Calculated properties

We ran r2SCAN on Sr<sub>6</sub>ScAlB<sub>6</sub>O<sub>18</sub> (R-3) and found that its shear modulus is 55 GPa and its Young's modulus is 139 GPa. We ran band alignment (HSE06, as a correction to r2SCAN+rVV10) on the (11-1) surface of Cd2Zn2Te3Se (C2) and found that its limiting barrier from silicon by HSE06 is 0.28 eV, its barrier for holes from silicon by HSE06 at the most stable face is 0.28 eV and its barrier for electrons from silicon by HSE06 at the most stable face is 0.35 eV. When a (001) slab of GdY<sub>3</sub>Fe<sub>4</sub>O<sub>12</sub> (gadolinium yttrium iron oxide) (Pm) is calculated with r2SCAN+U (remark: with the H2O split), the adsorption energy of H2O on a metal or metalloid ion is -1.86 eV and the adsorption energy of CO on a metal or metalloid ion less that of H2O is 1.39 eV. We ran r2SCAN+rVV10 on TiTeS (P-3m1) and found that its net magnetic moment is 0.00 μB per atom. When Hf<sub>7</sub>BaAsO<sub>16</sub> (P1) is calculated with r2SCAN, the theoretical least direct gap is 2.72 eV. When FeIr intermetallic (Pm-3m) is calculated with r2SCAN, the formation energy is -0.20 eV per atom. When Ca2GaGeN (P21/m) is calculated with r2SCAN+rVV10, the bulk modulus is 63 GPa. We ran derived from a search for surface states (r2SCAN+rVV10) on ZnAg<sub>2</sub>GeSeS<sub>3</sub> (Cm) (remark: may differ on a face or cut of like energy) and found that its share of the crystal's semilocal gap that the face keeps is 100 %. When Tl<sub>3</sub>AsSe<sub>3</sub> (R3m) is calculated with r2SCAN, the net magnetic moment is 0.00 μB per atom. When PbCd<sub>6</sub>O<sub>8</sub> (lead cadmium oxide) (Fm-3m) is calculated with r2SCAN, the theoretical band gap is 0.42 eV. When AuRhTe<sub>4</sub> (gold rhodium telluride) (P2/m) is calculated with r2SCAN+rVV10, the net magnetic moment is 0.00 μB per atom. When Au on Mg's site in Mg3CdS4 (P-43m) is calculated with the study of a defect (r2SCAN, along one configuration coordinate), the width of the defect's emission band at half its height, at 300 K is 0.34 eV and the defect's Huang-Rhys factor is 9.8. When W<sub>5</sub>N<sub>6</sub> (tungsten nitride) (P6<sub>3</sub>/mcm) is calculated with r2SCAN, the density is 14.41 g/cm³, the energy above competing phases is 11 meV/atom, the cohesive energy is 6.74 eV/atom and the states at Fermi level is 0.07 per eV per atom. When a (111) slab of Ir<sub>2</sub>VSn intermetallic (I4/mmm) is calculated with r2SCAN, the surface energy is 1.91 J/m². When a F<sub>i</sub> center in Ni<sub>4</sub>La<sub>3</sub>P<sub>4</sub>O<sub>2</sub> (I4/mmm) is calculated with r2SCAN, the volume that one added F atom takes up is 19.4 Å³ and the change of the cell's net moment with one F atom added is 0.00 μB. When Cd24Zn7TiO32 (Cm) is calculated with r2SCAN, the volume is 15.1 Å³ per atom. We ran DD-r2SCANH with spin-orbit coupling on Mg<sub>2</sub>Si<sub>2</sub>AsP<sub>3</sub> (C2) and found that its excess of the least direct gap over the band gap by DD-r2SCANH is 0.00 eV. We ran r2SCAN on NiPt<sub>3</sub>Si<sub>4</sub> (nickel platinum silicide) (P2<sub>1</sub>/m) and found that its density is 10.97 g/cm³, its energy above competing phases is 5 meV/atom, its cohesive energy is 5.68 eV/atom and its states at Fermi level is 0.25 per eV per atom. When full-Heusler TiRu<sub>2</sub>Ge is calculated with r2SCAN+rVV10, the formation energy is -0.78 eV per atom. When Bi4Si5O14(AsO4) (Pm) is calculated with HSE06 (remark: the magnetic order is undecided), the largest atomic moment is 0.18 μB, the magnetisation is 0.03 T and the lead of parallel spins over the best other order is 0.0 meV per magnetic atom. When Bi<sub>2</sub>AsTe (R-3m) is calculated with r2SCAN+rVV10, the density is 8.73 g/cm³, the energy above competing phases is 96 meV/atom, the cohesive energy is 2.71 eV/atom and the states at Fermi level is 0.51 per eV per atom. We ran r2SCAN on the (101) surface of ThSbSe (P4/nmm) and found that its surface energy is 0.66 J/m². We ran r2SCAN on τ-boride Co<sub>21</sub>Hf<sub>2</sub>B<sub>6</sub> and found that its formation energy is -0.22 eV per atom. We ran r2SCAN on a V<sub>O</sub><sup>0</sup> center in Ba<sub>3</sub>SiO<sub>5</sub> (I4/mcm) (μ_O at the O-rich limit) and found that its formation energy is 6.17 eV. We ran r2SCAN on PmAg<sub>4</sub>Cd intermetallic (F-43m) and found that its shear modulus is 34 GPa and its Young's modulus is 91 GPa. When CuGeAsS (Pmn2<sub>1</sub>) is calculated with r2SCAN, the density is 5.03 g/cm³, the energy above competing phases is 19 meV/atom and the cohesive energy is 3.64 eV/atom. We ran r2SCAN on MgZn<sub>2</sub>Se<sub>3</sub> (magnesium zinc selenide) (Cc) and found that its net magnetic moment is 0.00 μB per atom. We ran the study of adsorption in HSE06 (starting from r2SCAN's structures) on a (112) slab of YRh<sub>3</sub>Sb (yttrium rhodium antimonide) (I4mm) (remark: on one of two sides that nearly tie) and found that its adsorption energy of H by HSE06 is -0.934 eV. We ran r2SCAN+rVV10 on ZnGa<sub>2</sub>Te<sub>4</sub> (zinc gallium telluride) (I-42m) and found that its net magnetic moment is 0.00 μB per atom. When MnPt<sub>5</sub>Ge (manganese platinum germanide) (P4/mmm) is calculated with r2SCAN, the net magnetic moment is 0.63 μB per atom. We ran r2SCAN on interstitial B in MnNi7 (Fm-3m) and found that its binding energy of one added B atom is -0.06 eV, its volume that one added B atom takes up is 8.3 Å³ and its change of the cell's net moment with one B atom added is -0.51 μB. We ran HSE06 on SnGeTe<sub>3</sub> (P2<sub>1</sub>/c) and found that its theoretical band gap is 0.86 eV.